SiGe2N4 (Fd-3m) by PBEsol (remark: doubtful) → formation energy referenced to the Fd3̄m phases of Ge₃N₄ and Si₃N₄ 73.80 meV atom⁻¹